Crystal & Space group & observed & Functional & Result \\
\hline
triclinic Ni$_2$O$_2$F & No. 2 & - & r²SCAN & ρ$_{calc}$ 5.76 g/cc; cohesive energy of the solid 4.54 eV/atom \\
tetragonal NaAlSe$_2$ & No. 140 & - & r²SCAN+rVV10 & ρ$_{calc}$ 3.82 g/cc; energy above the convex hull of competing phases 11 meV per atom; cohesive energy of the solid 3.77 eV/atom \\
monoclinic Mn$_3$FeB$_4$ & No. 6 & - & PBE & ρ$_{calc}$ 6.63 g/cc; energy above the convex hull of competing phases -5 meV per atom; cohesive energy of the solid 5.67 eV/atom; density of states at the Fermi energy 0.42 per eV per atom \\
monoclinic Al$_2$SiO$_2$N$_2$ & No. 6 & Al2SiO2N2 (phase not stated): density = 3.1 g/cm³ & r²SCAN & ρ$_{calc}$ 3.01 g/cc; cohesive energy of the solid 6.09 eV/atom \\